{"formula": "Sn₄Se₃SC₄N₄F₄", "sg": "Pm", "xc": "r²SCAN+rVV10", "V/N [Å^3/atom]": 20.1}
{"formula": "Pb₂Zn₃S₅", "sg": "R3m", "xc": "M06-HF", "calculated bandgap [eV]": 5.76}
{"formula": "ZrTa₂Mo₂C₅", "sg": "C2/m", "xc": "r2SCAN", "formation energy per atom [eV atom⁻¹]": -0.52}
{"formula": "tellurobismuthite (Bi₂Te₃)", "xc": "HSE06+D3", "calculated smallest direct gap [eV]": 0.797, "m_h* (harmonic average over directions) [mₑ]": 0.158, "expt.": "smallest direct gap = 0.18 eV, hole mass = 0.21 m_e (300 K)"}
{"formula": "Fe2Pd3Pt2Ni", "sg": "Amm2", "xc": "EAM (force field)", "remark": "without LO-TO splitting", "highest-frequency Γ mode without LO–TO splitting [1/cm]": 257}
{"formula": "PbN3Cl", "sg": "P21/m", "xc": "HSE06", "V/N [Å^3/atom]": 17.5}
{"formula": "Sr₂FeCrSe₆", "sg": "Fm-3m", "xc": "r2SCAN", "magnetic moment [Bohr magnetons per atom]": 0.76}
{"formula": "Si₃Ge₅O₁₆", "sg": "P1", "case": "at 1.5 gigapascals", "xc": "PBEsol+D3", "m_h* (harmonic average over directions) [mₑ]": 3.817}
{"formula": "Au8Zn2Al", "sg": "C2/m", "case": "-2% biaxial strain in the (100) plane", "xc": "HISS", "density of states within about 0.4 eV of the Fermi energy [states/eV per atom]": 0.216}
{"formula": "Mn₂Co₃NiAu₂N", "sg": "Fmm2", "case": "under biaxial strain of -1.5% in the (001) plane", "xc": "HSEsol", "maximum site-projected spin moment [Bohr magnetons]": 3.608}
{"formula": "HfH₂S₂", "sg": "C2/m", "xc": "RPA@r²SCAN", "formation energy per atom [eV atom⁻¹]": -1.08}
{"formula": "SbS₂", "sg": "C2/m", "case": "under biaxial strain of +3% in the (001) plane", "xc": "LDA", "calculated smallest direct gap [eV]": 0.925}
{"formula": "HoPo", "sg": "I4/mmm", "xc": "MS-PBEl", "density of states within about 0.4 eV of the Fermi energy [states/eV per atom]": 0.985, "maximum site-projected spin moment [Bohr magnetons]": 3.351}
{"formula": "InAl₅As₅Sb", "sg": "Cm", "case": "lattice parameters set to InAl₅P₅Sb values", "xc": "AM05", "calculated smallest direct gap [eV]": 1.058}
{"formula": "Pt₃Se₄Te₂", "sg": "Cm", "case": "at 6 gigapascals", "xc": "r²SCAN+rVV10", "density of states within about 0.2 eV of the Fermi energy [states/eV per atom]": 0.298}
{"formula": "V₂GaB", "sg": "P6₃/mmc", "xc": "PBEsol", "elastic stiffness coefficient c33 [GPa]": 293.7, "elastic stiffness coefficient c44 [GPa]": 147.1, "Poisson's ratio (Voigt–Reuss–Hill average)": 0.235, "longitudinal wave velocity of the polycrystalline aggregate [km/s]": 7.134, "transverse sound velocity v_t of the polycrystalline aggregate [km/s]": 4.198, "Debye characteristic temperature from elastic data [K]": 602.5}